Crystal  Space group  Method  Remark  Enthalpy of formation [eV atom⁻¹]
C4N5Se3  P-1, no. 2  r2SCAN+D3(BJ)  -  0.5
Sc4Sb3Se  Cmmm, no. 65  PET-OMAD-S (machine-learned potential)  -  -1.2
NpCuSbO  P4/nmm, no. 129  r2SCAN  doubtful: it includes the strain energy of another functional's geometry  -1.6
Al5NPAs3  R3m, no. 160  HSE06  -  -0.6